Computed values

At the r2SCAN meta-GGA level, potassium hexafluorocuprate(III) (K₃CuF₆) in No. 14 shows a mass per unit volume of 3.07 g/cc, an energy relative to competing phases of -28 meV atom⁻¹ and a cohesive energy E_c of 3.74 eV per atom.